First-principles data

Calculations on NiCo2Si6 (#63) with DFT-PBEsol (remark: doubtful: it includes the strain energy of another functional's geometry) yield an energy relative to the I4/mmm order of -3.232 meV/atom.
With PET-MAD-S 1.6 (machine-learned potential), we obtain for Zr2Ag (#65) an energy relative to the I4/mmm order of 149.7 meV/atom.
Calculations on NbTa3C4 (#47) with SevenNet-l3i5 (machine-learned potential) yield an energy relative to the I4/mmm order of -0.045 meV/atom.
Calculations on AlSc3N4 (#65) with RPBE (remark: doubtful: it includes the strain energy of another functional's geometry) yield an energy relative to the I4/mmm order of -16.71 meV/atom.
Calculations on Al2Mg (#65) with PET-OMat-S (machine-learned potential) yield an energy relative to the I4/mmm order of -1.225 meV/atom.
Calculations on PtPd2 (Cmcm) with LDA (VWN) (remark: doubtful: it includes the strain energy of another functional's geometry) yield an energy relative to the I4/mmm order of -6.173 meV/atom.
Calculations on NbHf2N3 (#65) with PET-OMAD-S (machine-learned potential) yield an energy relative to the I4/mmm order of 5.369 meV/atom.
Calculations on Cd2SnF6 (#65) with DFT-PBEsol (remark: doubtful: it includes the strain energy of another functional's geometry) yield an energy relative to the I4/mmm order of -1.921 meV/atom.